Calculated properties

We ran PBEsol on the (100) surface of Ge$_{2}$Mg$_{3}$ (P4$_{3}$2$_{1}$2, No. 96) (10.6 Å film) and found that its work function is 3.83 eV.

When a (001) film of RuNiSi (about 10 Å thick (on the ordered crystal's own axes)) is calculated with optB88-vdW, the work function is 5.01 eV.